compound; case; method; remark; result
interstitial H near the interfaces of HfO2 on an interfacial SiO2 layer on Si(110); 2.7 Å into the amorphous SiO2 from interface 4, the lower (110) face of Si against SiO2, bonded to 1 O at charge +1, bonded to 1 H at charge -1; r2SCAN meta-GGA; "one site in one model; a metastable level in HSE06; the defect moves or rebonds away from this site; the same calculation in HSE06 missed its lab check"; thermodynamic charge-state transition energy (0/-1) from the top of the silicon valence band 0.58 eV
interstitial H near the interface of SiO2 on Si(111); 9.0 Å into the Si from interface 2, bonded to 2 Si at charge +1, bonded to 1 Si at charge -1; r2SCAN meta-GGA; "one site in one model; a metastable level in HSE06; the same calculation in HSE06 missed its lab check"; "thermodynamic charge-state transition energy (+1/0) from the top of the silicon valence band 0.65 eV; thermodynamic charge-state transition energy (0/-1) from the top of the silicon valence band 0.52 eV"
an N vacancy near the interface of Si3N4 on Si(111); 5.1 Å into the amorphous Si3N4 from interface 2, at a site bonded to 3 Si; TASK; "one site in one model; one charge is only metastable; not converged with the cell's size; the same calculation in HSE06 missed its lab check"; thermodynamic charge-state transition energy (+1/0) from the top of the silicon valence band 1.57 eV